PBE0-D3(BJ)/SMD//B3LYP-D4 predicts that wet-chemical Si-Ge bond oxidation in SiGe (SiH(OH)2-GeH3 cluster) by aqueous H2O2 containing HF (microsolvated by 3 additional waters, 1 M etchant with its components preassociated, oxidation via a stepwise route) (remark: this method missed its lab check; the change with temperature is unreliable; ωB97M-V's barriers for Ge and SiGe are far above those from measured etch rates) has a log10 of the per-bond transition state theory rate in s⁻¹ at 80 °C with 1 M preformed etchant complex of 1.4.

HSE06 on r²SCAN geometries gives a Zn atom (bonded to 3 O; 3.88 Å from the defect) at interstitial H (charge -1; as H on metal; nearest metals Ga at 1.6 Å, Zn at 1.9 Å, Zn at 3.1 Å, In at 3.2 Å and In at 3.3 Å) in a-InGaZnO (In:Ga:Zn = 2:1:3) (remark: such values missed their lab check; a learned potential made the glass; usually not the lowest form at this charge; includes a lasting rearrangement of the glass) an electric quadrupole interaction constant C_Q(⁶⁷Zn) of 51.4 MHz.